DFT results

Crystal & Space group & Theory & DOS within ~0.4 eV of E$_{F}$ [states/eV per atom] \\
\hline
monoclinic Ga$_{2}$Ag$_{7}$Au$_{2}$ & No. 12 & HSE06 hybrid DFT & 0.227 \\